Simulation summary

HSE03 predicts that cesium bismuth titanium oxide (CsBiTi$_2$O$_6$) in P4/mmm has a computed smallest direct gap of 2.959 eV.
GGA-PBE gives ordered Sn$_{0.5}$Ge$_{0.25}$Si$_{0.25}$O$_2$ in Cmmm (biaxial ε$_∥$ = -0.5%, (010) plane) a computed smallest direct gap of 1.411 eV.
Measurements on AlN (P63mc) find a band gap of 6.2 eV (2H, 300 K). AM05 gives aluminum nitride a computed smallest direct gap of 4.044 eV.
GGA-PBE predicts that ordered AlAs$_{0.25}$Sb$_{0.5}$P$_{0.25}$ in Pm has a computed smallest direct gap of 0.334 eV.